At the LDA level, InGa3AlBP6 (P1) (remark: doubtful: it includes the strain energy of another functional's geometry) shows an E_mix (ref. InGa3Al2P6 and InGa3B2P6, both C2) of 12.50 meV atom⁻¹.